Calculations on gaseous LaCl (name: lanthanum monochloride) with PBE0-D3(BJ)//ωB97X-D3(BJ) (remark: a ground state's spin is unsure) yield a singlet–triplet splitting ΔE_ST (triplet minus singlet, no ZPE) of 0.00 eV.